PtSr (#194)
functional: PBE
density: 8.33 g/cm³
energy above competing phases: -23 meV/atom
cohesive energy: 4.39 eV/atom
states at Fermi level: 0.34 per eV per atom

PbRb2GeBr6 (#4)
functional: r2SCAN
volume: 37 Å³ per atom

NaKTeO3 (#147)
functional: r2SCAN
volume: 17 Å³ per atom

Te7O12F4 (#1)
functional: r2SCAN+rVV10
formation energy: -1.3 eV per atom

BiSBr (#62)
functional: HSE06
calculated band gap: 2.6 eV
observed: band gap 1.88 eV (SbSI type)

Na3Ge2Cl7 (#1)
functional: r2SCAN
electronic permittivity: 3.06

CaCs2Cl4 (#139)
functional: r2SCAN
electronic permittivity by r2SCAN: 2.51

CsTlN2O6 (#25), gap: HSE06, wavelength: 589, thickness: 500
functional: r2SCAN with independent particles and HSE06's gap, at 589 nm
refractive index at 589 nm: 1.74
birefringence at 589 nm: 0.249

Li2HgOF2 (Cmc21)
functional: r2SCAN
volume: 13 Å³ per atom

Mg7SrP (#107)
functional: PBEsol
volume: 23 Å³ per atom

PtRb2 (#225)
functional: HSE06
calculated band gap: 2.4 eV

Sr2MgO2F2 (I4/mmm)
functional: r2SCAN
net magnetic moment: 0.0 μB per atom

(11-20)-oriented AlMgLiH6 surface (#150)
functional: r2SCAN
surface energy: 0.6 J/m²

LiSiON (#29)
functional: r2SCAN
net magnetic moment: 0.0 μB per atom

MoTaH3 (#129)
functional: r2SCAN
calculated band gap: 0.0 eV

theta-Al2Cu (#140)
functional: r2SCAN
phonon-limited resistivity at 300 K along the best direction in r2SCAN: 5.42 μΩ cm
ratio of the highest to the lowest resistivity by direction in r2SCAN: 1.04
phonon-limited resistivity at 77 K by Ziman's formula in r2SCAN: 0.68 μΩ cm
rise of the phonon-limited resistivity with temperature at 300 K: 0.382 % per K
Drude lifetime of the electrons at 300 K in r2SCAN: 11.5 fs
plasma energy in r2SCAN: 8.72 eV